Computed values

Sc$_6$RuGa$_2$ [P$\bar{6}$2m], (10$\bar{1}$0)-oriented surface, 6.6 Å thick film | HSE06 | density of states within about 0.2 eV of the Fermi level: 0.834 states/eV per atom
Ga$_3$BN$_2$P$_2$ [P3m1] | MGGAC | density of states within about 0.2 eV of the Fermi level: 0.037 states/eV per atom
RuIrCu, film, in (101) orientation,, thickness ≈ 10 Å, Ni substituted for the outermost Cu | vdW-DF-C09 | density of states within about 0.2 eV of the Fermi level: 1.089 states/eV per atom
AuAl [Pnma], (100)-oriented surface, 6.2 Å thick film | PBEsol | density of states within about 0.2 eV of the Fermi level: 0.321 states/eV per atom
ordered In$_{0.6}$Ga$_{0.4}$Te$_{0.6}$Se$_{0.4}$ [I4/mmm], (100)-oriented surface, 8.3 Å thick film | PBEsol | density of states within about 0.2 eV of the Fermi level: 0.145 states/eV per atom
Y3Cu2Zn4 [C2/m], (110) surface, 7.9 Å film | HSE03 | density of states within about 0.2 eV of the Fermi level: 0.776 states/eV per atom
CaScTiPt$_2$ [I$\bar{4}$m2], (100)-oriented surface, 6.6 Å thick film | r2SCAN | density of states within about 0.2 eV of the Fermi level: 1.009 states/eV per atom
HfZrCN [I$\bar{4}$m2] | LDA | density of states within about 0.2 eV of the Fermi level: 0.234 states/eV per atom
Ru$_2$CoAl$_3$ [P4/nmm], (100)-oriented surface, 10.4 Å thick film | HSE06 | density of states within about 0.2 eV of the Fermi level: 0.360 states/eV per atom
Ti$_2$Rh$_3$, film, in (001) orientation,, thickness ≈ 8 Å, Co substituted for the outermost Rh | r2SCAN+SOC (remark: doubtful) | density of states within about 0.2 eV of the Fermi level: 0.495 states/eV per atom | largest spin moment on one atom: 1.309 μB | largest orbital moment on one atom, in size: 0.042 μB
Y$_3$Te$_2$S$_2$ [C2/m] | HSEsol | density of states within about 0.2 eV of the Fermi level: 0.228 states/eV per atom
CaLa$_2$P [R$\bar{3}$m], (11$\bar{2}$0)-oriented surface, 6.0 Å thick film | r2SCAN+SOC | density of states within about 0.2 eV of the Fermi level: 1.451 states/eV per atom
HfWO4 [P4/nmm], (100) surface, 5.3 Å film | r2SCAN (remark: doubtful: the cells may differ in a second way, such as a distortion that only some of them made, so their differences needn't come from the stated change) | density of states within about 0.2 eV of the Fermi level: 0.531 states/eV per atom
TiTaB$_3$ [Cmcm], (001)-oriented surface, 10.7 Å thick film | HSE03 | density of states within about 0.2 eV of the Fermi level: 0.260 states/eV per atom
Ca$_2$Ag [P$\bar{6}$2m] | r2SCAN (remark: doubtful) | density of states within about 0.2 eV of the Fermi level: 0.627 states/eV per atom
CaLa$_2$Zn [Immm], (001)-oriented surface, 12.3 Å thick film | HSEsol+SOC | density of states within about 0.2 eV of the Fermi level: 1.030 states/eV per atom
Ca$_2$Ni$_3$CuSi$_2$ [P3m1], (11$\bar{2}$0)-oriented surface, 7.9 Å thick film | HSE12s (remark: doubtful) | density of states within about 0.2 eV of the Fermi level: 0.491 states/eV per atom
Ta$_3$Ge$_2$ [P4/mbm], (100)-oriented surface, 3.4 Å thick film | optPBE-vdW | density of states within about 0.2 eV of the Fermi level: 1.067 states/eV per atom
CoPt$_2$Ni [P4/mmm], (110)-oriented surface, 7.5 Å thick film | r2SCAN | density of states within about 0.2 eV of the Fermi level: 1.037 states/eV per atom | spin polarisation near the Fermi level: -53.51 % | largest spin moment on one atom: 2.257 μB
AuBi2As, (11-20) film, about 10 Å thick (on the ordered crystal's own axes), with Ni for the outermost Au | vdW-DF3-opt1 (remark: doubtful) | density of states within about 0.2 eV of the Fermi level: 0.602 states/eV per atom
Sc2Pt4AlSi [Amm2], (010) surface, 8.8 Å film | optB88-vdW | density of states within about 0.2 eV of the Fermi level: 0.448 states/eV per atom
IrNi$_4$, film, in (100) orientation,, ~8 Å thick ({310} of the parent cubic lattice), outermost Ni replaced by Cu | HISS | density of states within about 0.2 eV of the Fermi level: 0.260 states/eV per atom | spin polarisation near the Fermi level: -15.84 % | largest spin moment on one atom: 1.123 μB
Si2CGe [Cm] | r2SCAN | density of states within about 0.2 eV of the Fermi level: 0.063 states/eV per atom
Ti2PtAgAl2 [P-6m2], (11-20) surface, 4.4 Å film | MVS | density of states within about 0.2 eV of the Fermi level: 1.124 states/eV per atom